Simulation summary

[r²SCAN, with faces that a learned potential relaxed and DFT didn't] Mo4As (molybdenum arsenide) (P4/nmm): E_f (5 nm NP, from slabs relaxed by MLIP, not DFT) = 0.195 eV per atom
[r2SCAN] Ca-Nd-Ni compound Ca2NdNi4 (R-3m): V/N = 22.1 Å3/atom
[band alignment in G0W0 (on r²SCAN's bands)] Be2PoTe (1 1 0) surface (I-42d): ionization energy (G0W0) = 6.03 eV, depth of the G0W0 conduction band minimum below the vacuum level at the most stable surface = 3.18 eV
[r²SCAN+rVV10] RaCuN (radium copper nitride) (Cmcm): crystal density = 7.45 g/cm^3, E_compound − E_competing phases = 28 meV atom⁻¹, crystal binding energy relative to isolated atoms = 3.90 eV per atom
[r²SCAN+rVV10] RbSrBr3 (rubidium strontium bromide) (Pnma): V/N = 37.5 Å3/atom
[r²SCAN+rVV10] CaThZr2Sb2 (calcium thorium zirconium antimonide) (Pmma): heat of formation = -0.80 eV per atom
[PBE] Ba-Ga compound BaGa4 (I4/mmm), (1 0 0) surface: surface energy γ = 0.64 J m-2
[ΔSCF r²SCAN] 3C-SiC:OV⁰ [cap: Sn, strain (%): (+0.1, +0.1, +2)]: zero-phonon line energy = 1.154 eV
[r²SCAN+rVV10] TlScS2 (thallium scandium sulfide) (R-3m): V/N = 22.9 Å3/atom
[NEVPT2] Ba2ScO2(BO3) (Ima2): Cr³⁺ ⁴T2 band energy = 1.82 eV, ⁴A2→⁴T1(F) transition energy of Cr³⁺ = 2.82 eV
[PBEsol] Cs2Zn3S4 (cesium zinc sulfide) (Ibam): crystal density = 4.40 g/cm^3; vs measured: density 4.22 g/cm³ (Cs2Mn3S4 type, directly measured density)
[RPBE] Ni2Pa3B2N3 (0 0 1) surface (I4/mmm): H adsorption energy (RPBE) = -0.32 eV, RPBE-calculated adsorption energy E_ads for CO = -1.66 eV, energy of adsorption of H minus that of CO using the Hammer–Hansen–Nørskov revised PBE (RPBE) functional = 1.34 eV
[HSE06] BaLaMnH6 (barium lanthanum manganese hydride) (F-43m): computed energy band gap = 1.70 eV
[r²SCAN+rVV10] hexagonal barium bromide: heat of formation = -2.56 eV per atom; vs measured: BaBr2 (Pnma): formation enthalpy -180.38 kcal/mol, or -2.6073 eV/atom (298 K)
[r²SCAN+rVV10] SrCdSnS4 (strontium cadmium tin sulfide) (I-4): heat of formation = -1.13 eV per atom
[PBEsol] Si: the Si(001) surface with 3 Ge and 1 Si added, structure 398a27: energy difference ΔE with respect to the starting configuration = -1.87 eV